Computed values

compound & space group & case & functional & energy of substitution [eV] \\
\hline
tetragonal V3Pd2 & I4/mmm & substitutional tungsten impurity at the vanadium site (W(V)) (13-fold site), site fraction 1/15 & HSE06 & 0.6 \\
tetragonal CaCo2SiGe & I4mm & substitutional tin impurity at the silicon site (Sn(Si)), site fraction 1/5 & r²SCAN & 1.5 \\